First-principles data

With r²SCAN, we obtain for La on Ge's site in zinc-blende GeSi (F-43m) a minimum La–Si interatomic distance in charge state +1 of 2.79 Å, a Δr(La) from the lattice site, q = +1 of 1.22 Å, a minimum La–Si interatomic distance in charge state 0 of 2.79 Å, a Δr(La) from the lattice site, q = 0 of 1.18 Å, a minimum La–Si interatomic distance in charge state -1 of 2.78 Å and a Δr(La) from the lattice site, q = -1 of 1.16 Å.